{"formula": "ZrIBr2", "sg": "Ama2", "case": "I-site Te (Te_I), on 1 of 8 sublattice sites", "xc": "MACE-MPA-0 (machine-learned potential)", "remark": "doubtful: it includes the strain energy of another functional's geometry", "substitution energy E_sub [eV]": 0.5}
{"formula": "hafnium iron telluride (Hf6FeTe2)", "sg": "P31m", "case": "Te-site Cl (Cl_Te), on 1 of 6 sublattice sites", "xc": "r2SCAN", "substitution energy E_sub [eV]": 1.5}